Calculated properties

Calculations on the neutral selenium self-interstitial (Se_i) in BaAl4Se7 [Pc, No. 7] (24 atoms per supercell, pure elements as reference) with GGA-PBEsol yield a defect formation energy of 1.3 eV.